We ran DFT (LDA) on trigonal ordered ZnS<sub>0.75</sub>Se<sub>0.25</sub> (P3m1) and found that its calculated band gap is 1.4 eV.
We ran DFT-HSE06 on monoclinic MoZr<sub>2</sub> (C2/m) (at the lattice parameters of Ti<sub>2</sub>Mo) and found that its density of states within about 0.2 eV of the Fermi level is 0.914 states/eV per atom and its mean Fermi velocity is 5.033 10⁵ m/s.
When tetragonal CuAg<sub>2</sub>Mg (I4/mmm) ((110) biaxial strain, ε = +2.4%) is calculated with DFT-HSE06, the lowest optical phonon at the zone centre (negative if imaginary) is 77.77 cm⁻¹.
We ran HISS+SOC on SnS2 (Pbcn) and found that its calculated band gap is 0.4 eV. When SnS2 (hexagonal, P-3m1) is measured, the band gap is 2.3 eV.
When BiAl2SbO8 (#65) (fixed Sc2BiSbO8 cell) is calculated with M11-L, the calculated band gap is 0.0 eV.
When FrKF2 (R-3m) (-2.4% biaxial strain in the (0001) plane) is calculated with DFT-r2SCAN, the energy relative to the unstrained cell is 4.028 meV/atom and the mean in-plane stress, positive in tension is -1.158 GPa.
We ran DFT-r2SCAN on hexagonal Al<sub>3</sub>AgY<sub>3</sub>Ge<sub>2</sub> (P-62m) and found that its resistivity at 300 K is 55 μΩ cm.
When MgCN2 (R-3m) (+2% biaxial strain in the (0001) plane) is calculated with DFT-PBEsol, the calculated band gap is 3.8 eV.
We ran PET-OMat-S (machine-learned potential) on rhombohedral Al<sub>4</sub>ZnSb<sub>4</sub>S (R3m) (shear strain of +2.25% between the [0001] and [1-100] directions) and found that its energy relative to the unstrained cell is 0.953 meV/atom and its shear stress is 0.496 GPa.
We ran AK13 on CuGa3P2S2 (P-4m2) and found that its hole mass (harmonic mean over directions) is 0.719 m_e.
We ran OFR2 on BaSnSeTe (Pmm2) and found that its formation energy is -1.1 eV per atom.
We ran GLLB-SC on triclinic Ga<sub>2</sub>MgTe<sub>3</sub>Se (P1) and found that its calculated smallest direct gap is 2.666 eV.
We ran DFT-PBEsol on orthorhombic InLaSe<sub>2</sub> (Pmn2<sub>1</sub>) and found that its static dielectric constant is 28.
We ran DFT-r2SCAN on tetragonal AlZnBa<sub>4</sub> (P4/mmm) (remark: doubtful) and found that its density of states within about 0.2 eV of the Fermi level is 0.730 states/eV per atom.
When monoclinic Ga<sub>4</sub>TeSe<sub>2</sub>S (Pm) is calculated with r²SCAN+D3(BJ), the calculated band gap is 1.2 eV.
When triclinic InAuTe<sub>2</sub> (P1) ((001) biaxial strain, ε = +0.8%) is calculated with DFT-r2SCAN, the calculated smallest direct gap is 1.159 eV.